Simulation summary

NbV4MoC6 (niobium vanadium molybdenum carbide) in P-6m2 by DFT (PBEsol) => electronic DOS in a window of about ±0.4 eV centered on the Fermi energy 0.794 states/eV per atom, spin polarization near EF -0.50 %, max. atomic spin moment ms 0.120 μB
TiHf2NbO8 (titanium hafnium niobium oxide) in Cmmm by WC (remark: doubtful) => electronic DOS in a window of about ±0.4 eV centered on the Fermi energy 0.310 states/eV per atom, spin polarization near EF 53.17 %
HfWNb2O8 (hafnium tungsten niobium oxide) in Cmm2, constrained to the HfWTi2O8 lattice by PBEsol+U => electronic DOS in a window of about ±0.4 eV centered on the Fermi energy 0.400 states/eV per atom
tetragonal TiBe12 by DFT (PBEsol) => electronic DOS in a window of about ±0.4 eV centered on the Fermi energy 0.212 states/eV per atom
NbZrGe2O8 in P-4m2, at 6 GPa by DFT (PBE) (remark: doubtful) => electronic DOS in a window of about ±0.4 eV centered on the Fermi energy 0.176 states/eV per atom
Hf3VO8 (hafnium vanadium oxide) in C2/m, +3% strain applied along the [010] axis by DFT (PBEsol) (remark: doubtful) => electronic DOS in a window of about ±0.4 eV centered on the Fermi energy 0.256 states/eV per atom, spin polarization near EF 98.45 %
Ti3Nb2Cr3N8 (titanium niobium chromium nitride) in Pm, (010) biaxial strain, ε = +1.2% by DFT (PBEsol) => electronic DOS in a window of about ±0.4 eV centered on the Fermi energy 0.450 states/eV per atom, spin polarization near EF 2.06 %, max. atomic spin moment ms 1.884 μB, strain-induced change in total energy 4.252 meV atom⁻¹, average in-plane stress (σxx + σyy)/2 (tensile > 0) 6.125 GPa
In3Al3N5P in P3m1, on the lattice of Ga3Al3N5P by DFT (PBEsol) => electronic DOS in a window of about ±0.4 eV centered on the Fermi energy 0.033 states/eV per atom
intermetallic AuAg in R-3m by PBE+D3 => electronic DOS in a window of about ±0.4 eV centered on the Fermi energy 0.313 states/eV per atom
WMo2VS8 (tungsten molybdenum vanadium sulfide) in P3m1 by DFT (PBE) => electronic DOS in a window of about ±0.4 eV centered on the Fermi energy 0.162 states/eV per atom, spin polarization near EF -19.91 %, max. atomic spin moment ms 0.637 μB
Al3Ga3N5As in Cm, (010) biaxial strain, ε = -1% by DFT (PBE) => electronic DOS in a window of about ±0.4 eV centered on the Fermi energy 0.039 states/eV per atom, strain-induced change in total energy 2.038 meV atom⁻¹, average in-plane stress (σxx + σyy)/2 (tensile > 0) -2.502 GPa
intermetallic LuCu6Al6 in Immm by DFT (PBE) => electronic DOS in a window of about ±0.4 eV centered on the Fermi energy 0.279 states/eV per atom
In2SbBi in P4mm, +2.25% equibiaxial strain in (001), other strain components zero by PBE+D3(BJ) (remark: doubtful) => electronic DOS in a window of about ±0.4 eV centered on the Fermi energy 0.333 states/eV per atom
intermetallic Ag5In3Bi4 in Pmm2, constrained to the Ag5In3Sb4 lattice by revPBE+D3(BJ) => electronic DOS in a window of about ±0.4 eV centered on the Fermi energy 0.372 states/eV per atom
W3MoTe8 (tungsten molybdenum telluride) in Pm, at 8 gigapascals by DFT-LDA => electronic DOS in a window of about ±0.4 eV centered on the Fermi energy 0.315 states/eV per atom
intermetallic MnCo2NiAl4 in Pmmm, P4/mmm-type ordering by DFT (PBEsol) => electronic DOS in a window of about ±0.4 eV centered on the Fermi energy 0.557 states/eV per atom, spin polarization near EF -24.22 %, max. atomic spin moment ms 1.362 μB, energy per atom referenced to the Pmmm atomic arrangement 9.955 meV atom⁻¹